{"formula": "OH-terminated amorphous HfO2 (6.7 OH nm⁻²)", "case": "reaction Hf(NEtMe)4 → HfC12H32N4(H)* (in which the surface's O-H bond parts, with what it took from the surface in brackets; Hf(NEtMe)4 = tetrakis(ethylmethylamido)hafnium) at a full inhibitor layer of acetic acid (bound by AcOH + OH* → C2H3O2* + H2O; 6.7 per nm²), less one molecule per cell,, 1.19 nm² surface unit cell, gas-phase pressure of 10 Pa", "xc": "transition-state theory on HSE06-D3(BJ)//r²SCAN+rVV10", "remark": "not checked against measurements; one patch of a glass that a learned potential made; with estimated vibrations", "base-10 logarithm of the reverse rate coefficient in s⁻¹ at 250 °C": -2.2}
{"formula": "clean W(110) surface", "case": "reaction Ru(dmpd)2 → C14H21Ru* + H* (by C-H scission; Ru(dmpd)2 = bis(2,4-dimethylpentadienyl)ruthenium), 1.13 nm² surface unit cell, gas-phase pressure of 10 Pa", "xc": "transition-state theory on optB88-vdW//r²SCAN+rVV10", "remark": "r2SCAN+rVV10 missed its lab check on sticking probabilities; crowded by its periodic images", "base-10 logarithm of the reverse rate coefficient in s⁻¹ at 250 °C": 3.2, "lg of the reactive collision probability at the surface at 250 °C": 0.0}
{"formula": "pristine TiN(100)", "case": "reaction MoO2Cl2 → MoO2Cl* + Cl* at a full inhibitor layer of pyridine (bound by pyridine → C5H4N* + ½ H2; 4.5 per nm²), 1.78 nm² surface unit cell, gas-phase pressure of 10 Pa", "xc": "transition-state theory on rev-vdW-DF2//r²SCAN+rVV10", "remark": "not checked against measurements; from a constrained structure, not a true saddle; the top may be a constrained point on the way into the layer; with estimated vibrations", "base-10 logarithm of the reverse rate coefficient in s⁻¹ at 400 °C": 4.9}
{"formula": "clean Mo(110) surface", "case": "reaction MoO2Cl2 → MoO2Cl* + Cl* at a full inhibitor layer of bis(dimethylamino)dimethylsilane (bound by SiMe2(NMe2)2 → SiC6H17N2* + ½ H2; 2.0 per nm²), 1.54 nm² surface unit cell, gas-phase pressure of 10 Pa", "xc": "transition-state theory on optB88-vdW//r²SCAN+rVV10", "remark": "not checked against measurements; from a constrained structure, not a true saddle; the inhibitors move aside, over an unknown barrier; the top may be a constrained point on the way into the layer; with estimated vibrations", "base-10 logarithm of the reverse rate coefficient in s⁻¹ at 400 °C": -11.3, "lg of the reactive collision probability at the surface at 400 °C": 0.0}